Calculated properties

DFT-LDA predicts that the tetragonal Sn$_2$La$_4$O (100) surface [I4/mmm, No. 139] (7.2 Å slab) has an E$_{vac}$ − E$_F$ of 3.05 eV.
r²SCAN+SOC gives a (010)-oriented surface of imiterite (HgAg$_2$S$_2$) [P2$_1$/c, No. 14] (15.7 Å slab) a valence band maximum below the vacuum level of 5.64 eV.
TM gives CaMnSb2 [P4/nmm] (remark: not the ground state) a magnetization M of 0.85 μ_B/atom.
GGA-PBEsol predicts that the (010) surface of RhCoCuAl3 [No. 38] (6.2 Å film) has an E$_{surf}$ of 1.69 J/m2.